Calculated properties

[r2SCAN meta-GGA] B4 Gd1 V1 (space group Pbam): plasma frequency = 1.98 eV, rms Fermi velocity = 2.72 ×10⁵ m/s, resistivity times mean free path = 36.8 ×10⁻¹⁶ Ω m², lowest plasma frequency = 1.59 eV, highest plasma frequency = 2.41 eV, resistivity times mean free path along best axis = 25.1 ×10⁻¹⁶ Ω m²
[r2SCAN meta-GGA] LaY2Cu2Ga2 (space group R-3m): permittivity at 633 nm (ε1) = 1.1, permittivity at 633 nm (ε2) = 21
[r2SCAN meta-GGA] Pt3 Rh4 V1 (space group I4/mmm): mean Bader basin volume (V) = 8.8 Å³, mean Bader basin volume (Rh) = 14.1 Å³, mean Bader basin volume (Pt) = 16.1 Å³
[r2SCAN meta-GGA] KClO4 (space group Pnma): elastic constant (C11) = 33.3 GPa, elastic constant (C12) = 20.3 GPa, elastic constant (C13) = 11.4 GPa, elastic constant (C22) = 32.5 GPa, elastic constant (C23) = 11.5 GPa, elastic constant (C33) = 42.0 GPa
[r2SCAN+U] Ca2 O4 Pu1 (space group Pbam): nearest neighbours (Pu–O) = 2.19 Å, nearest neighbours (Ca–O) = 2.31 Å
[r2SCAN meta-GGA] In1 Sc1 Ti1 (space group Cmcm): bulk modulus = 81 GPa
[r2SCAN meta-GGA] Hf1 Ni1 Ti1 (space group Cmcm): shear modulus = 43.4 GPa, Young's modulus = 118 GPa, Poisson ratio = 0.36, density = 9.76 g/cm³, hydrostatic bulk modulus = 142 GPa, universal anisotropy index = 0.51
[r2SCAN+U] rutile MnF2 (space group P42/mnm): hole mass (in the ab plane) = 20 m_e, hole mass (along c) = 1.6 m_e
[r2SCAN meta-GGA] double perovskite Sr₂YbRuO₆: volume = 13.4 Å³ per atom
[r2SCAN meta-GGA] Sc3Cu4Zn2 (space group C2/m): field gradient Vzz (Zn) = 7.81 ×10²¹ V/m², field gradient's asymmetry (Zn) = 0.23, quadrupole coupling size (Zn) = 23.0 MHz, highest NQR line (Zn) = 6.84 MHz
[r2SCAN+U] SrCaNiF6 (space group P-31c): formation energy = -3.54 eV per atom
[r2SCAN meta-GGA] C1 Mn1 Pd1 Y2 (space group P4/mmm): plasma frequency = 3.15 eV, rms Fermi velocity = 3.79 ×10⁵ m/s, resistivity times mean free path = 20.2 ×10⁻¹⁶ Ω m², lowest plasma frequency = 2.66 eV, highest plasma frequency = 3.96 eV, resistivity times mean free path along best axis = 13.9 ×10⁻¹⁶ Ω m²
[r2SCAN meta-GGA] Ga3 La2 Rh4 Zn1 (space group P4̄m2): mean Bader basin volume (La) = 21.2 Å³, mean Bader basin volume (Rh) = 21.4 Å³, mean Bader basin volume (Zn) = 14.5 Å³, mean Bader basin volume (Ga) = 15.0 Å³
[r2SCAN meta-GGA] Ba3ZnAl4 (space group Pmmn): colour CIELAB (L*) = 77, colour CIELAB (a*) = -2, colour CIELAB (b*) = 2, colour CIELAB (C*) = 3
[HSE06 hybrid DFT] P3 Pd1 Sr2 Zn2 (space group P6₃/mmc): computed band gap = 0.00 eV
[r2SCAN meta-GGA] Cu1 N1 P1 U1 (space group P4/nmm): magnetic moment = 0.27 μB per atom
[r2SCAN meta-GGA] As1 S1 Sc4 Se2 (space group P2/m): quadrupole coupling size (S) = 0.890 MHz, highest NQR line (S) = 0.459 MHz
[r2SCAN meta-GGA] Fe2 Rh1 Ti3 (space group P4/mmm): interband ε2 (0.5 eV) = 40, interband ε2 (0.75 eV) = 38, interband ε2 (1 eV) = 38, interband ε2 (1.25 eV) = 28, interband ε2 (1.5 eV) = 29, interband ε2 (2 eV) = 22
[r2SCAN meta-GGA] VFe2Pd8 (space group C2/m): magnetisation = 0.43 T, spin polarisation at Fermi level = -59 %
[r2SCAN meta-GGA] Sc1 Sn1 (space group Pnma): field gradient Vzz (Sc) = 0.25 ×10²¹ V/m², field gradient's asymmetry (Sc) = 0.96, quadrupole coupling size (Sc) = 1.34 MHz, highest NQR line (Sc) = 0.258 MHz, field gradient Vzz (Sn) = -11.8 ×10²¹ V/m², field gradient's asymmetry (Sn) = 0.43
[r2SCAN meta-GGA] YPt (space group Cmcm): states at the Fermi level = 0.68 per eV per atom
[r2SCAN+rVV10] Fr2Pa2S5 (space group Cmce): other spins edge below the valence band top = 1.68 eV, other spins edge above the conduction band bottom = 0.00 eV
[r2SCAN meta-GGA] NaSr3OsO6 (space group R-3c): sizes of spin moments (with spin-orbit coupling, Os) = 1.31 μB
[r2SCAN meta-GGA] Co2 La1 Zn1 (space group R3̄m): log moment slope with log volume = 1.08, hydrostatic bulk modulus = 79.9 GPa